Computed values

Crystal  Case  Functional  Result
aqueous hydrolysis intermediate for Ge-Si bond scission in the SiGe model cluster Ge(OH)F2-SiH3 by H2O  3 further explicit waters, in pure water, associative path; at this point: adduct  B3LYP-D4/C-PCM  Ge–Si distance to the leaving group 2.388 angstrom
the second transition state in the aqueous cleavage of the Ge-Si bond of GeH(SiH3)F-SiH3 (a cluster model of SiGe) by OH⁻  3 further explicit waters, etchant at 1 mol/L, associative path; at this point: Ge-Si breaks  B3LYP-D4/C-PCM  Ge–Si distance to the leaving group 3.159 angstrom; unsigned wavenumber of the imaginary mode 130 cm-1
the first intermediate in the aqueous cleavage of the Ge-Si bond of Ge(SiH3)(OH)F-SiH3 (a cluster model of SiGe) by HF  3 further explicit waters, etchant at 1 mol/L, associative path; at this point: adduct  B3LYP-D4/C-PCM  Ge–Si distance to the leaving group 2.396 angstrom
second transition state in the aqueous oxidation of the Ge-Si bond of Ge(SiH3)(OH)2-SiH3 (a cluster model of SiGe) by H2O2  no further explicit waters, etchant at 1 mol/L, multistep oxidation; at this point: Si-O forms and Ge-O breaks  B3LYP-D4/C-PCM  Ge–Si distance to the leaving group 2.382 angstrom; unsigned wavenumber of the imaginary mode 99 cm-1
intermediate in the aqueous cleavage of the Ge-Si bond of Ge(OH)2-Si on an edge of a ten-atom cage cut from silicon and capped with H, as on a (100) face, with Si elsewhere (a cluster model of SiGe) by water  3 further explicit waters, in pure water, direct path with no adduct; at this point: with the bond broken and a new group on the center  B3LYP-D4/C-PCM  Ge–Si distance to the leaving group 3.928 angstrom